Calculated properties

According to DFT (PBEsol), hexagonal La2Ni2SbP in P-6m2 has a mean density of states in a window of roughly ±0.4 eV centred on EF of 0.593 states/eV per atom.
At the TM level, tetragonal SrY3In4 in P4/mmm shows a mean density of states in a window of roughly ±0.4 eV centred on EF of 0.595 states/eV per atom.
According to DFT (r2SCAN), a neutral Am vacancy in AmCl3 in P63/m (24-atom cell) (remark: doubtful) has a mean density of states in a window of roughly ±0.4 eV centred on EF of 0.729 states/eV per atom and a near-EF spin polarization of 96.26 %.
According to rSCAN, a neutral gold-on-bismuth antisite defect in rhombohedral CaAuBi in R-3m (24-atom host supercell) has a mean density of states in a window of roughly ±0.4 eV centred on EF of 0.179 states/eV per atom.
At the DFT (r2SCAN) level, cadmium-site zinc (site 3 of 3) in tetragonal CuCd6InO8 in P-42m (1 of 12 replaced) shows a mean density of states in a window of roughly ±0.4 eV centred on EF of 0.133 states/eV per atom, a near-EF spin polarization of -57.16 %, a net spin magnetisation per cell of 1.067 Bohr magnetons and a maximum spin magnetic moment on a single atom of 0.430 Bohr magnetons.
At the DFT (PBEsol) level, aluminum-site cadmium in cubic Ti3Al in Pm-3n (1 of 8 replaced) shows a mean density of states in a window of roughly ±0.4 eV centred on EF of 1.374 states/eV per atom.
At the hybrid DFT (HSE06) level, gallium-site silicon in trigonal Ni3Ga2Al in P-3m1 (1 of 12 replaced) shows a mean density of states in a window of roughly ±0.4 eV centred on EF of 0.275 states/eV per atom.
At the rev-vdW-DF2 level, monoclinic AgPd3Zn2Si4 in C2 shows a mean density of states in a window of roughly ±0.4 eV centred on EF of 0.281 states/eV per atom.
At the hybrid DFT (HSE06) level, gallium-site nickel in MAX-phase Ta2GaC (1 of 8 replaced) shows a mean density of states in a window of roughly ±0.4 eV centred on EF of 0.307 states/eV per atom.
At the DFT (LDA) level, tetragonal HfTa2Si2 in P4/mbm shows a mean density of states in a window of roughly ±0.4 eV centred on EF of 0.308 states/eV per atom.
According to hybrid DFT (HSE06), scandium-site titanium (site 2 of 3) in monoclinic Sc5Ir6Sn in C2/m (1 of 10 replaced) has a mean density of states in a window of roughly ±0.4 eV centred on EF of 0.216 states/eV per atom.
According to hybrid DFT (HSE06), monoclinic Pt2S2SeTe in Cm (remark: doubtful: the average over energy may be far from the value at the Fermi level itself, and can even change the other way) has a mean density of states in a window of roughly ±0.4 eV centred on EF of 0.086 states/eV per atom.
At the r2SCAN+rVV10 level, aluminum-site silver in CaF2-type PtAl2 (1 of 16 replaced) shows a mean density of states in a window of roughly ±0.4 eV centred on EF of 0.374 states/eV per atom.
According to OFR2, triclinic Hf3Sn2Se5Te5 in P1 has a mean density of states in a window of roughly ±0.4 eV centred on EF of 0.201 states/eV per atom.
At the DFT (PBEsol) level, indium-site mercury in D019 Ti3In (1 of 6 replaced) (remark: doubtful: the average over energy may be far from the value at the Fermi level itself, and can even change the other way) shows a mean density of states in a window of roughly ±0.4 eV centred on EF of 1.288 states/eV per atom.
At the DFT (r2SCAN) level, HfCoGe in P4/nmm shows a mean density of states in a window of roughly ±0.4 eV centred on EF of 0.611 states/eV per atom.
According to DFT (PBEsol), Zr substituting for Ca in Ca2Pd4Ge3Si in C222 (1 in 6) has a mean density of states in a window of roughly ±0.4 eV centred on EF of 0.471 states/eV per atom.
At the DFT (PBEsol) level, palladium-site copper (11-fold site) in monoclinic Ca2Pd6Ga in C2/m (1 of 24 replaced) shows a mean density of states in a window of roughly ±0.4 eV centred on EF of 0.390 states/eV per atom.
At the DFT (r2SCAN) level, selenium-site bromine (site 2 of 2) in rhombohedral La8GeSe4S3 in R-3m (dopant: Br, 12.5%) shows a mean density of states in a window of roughly ±0.4 eV centred on EF of 0.486 states/eV per atom.
At the DFT (PBEsol) level, monoclinic Mn27Co2 in Cm (dopants far apart) shows a mean density of states in a window of roughly ±0.4 eV centred on EF of 1.282 states/eV per atom, a near-EF spin polarization of 3.20 %, a net spin magnetisation per cell of 5.596 Bohr magnetons, a maximum spin magnetic moment on a single atom of 1.886 Bohr magnetons and an E_int of the pair (< 0 for attraction) of -0.356 eV.
According to DFT (PBEsol), β-LiSn in I41/amd has a mean density of states in a window of roughly ±0.4 eV centred on EF of 0.282 states/eV per atom.
At the rVV10 level, tellurium-site arsenic (site 1 of 2) in trigonal NbW3Se6Te2 in P3m1 (1 of 6 replaced) shows a mean density of states in a window of roughly ±0.4 eV centred on EF of 0.448 states/eV per atom.
At the DFT (LDA) level, a neutral missing tin atom in tetragonal Ti2Ni2Sn in P42/mnm (40-atom host supercell) shows a mean density of states in a window of roughly ±0.4 eV centred on EF of 0.736 states/eV per atom.
According to DFT (r2SCAN), orthorhombic Cu4In3Sn in Pmm2 has a mean density of states in a window of roughly ±0.4 eV centred on EF of 0.304 states/eV per atom.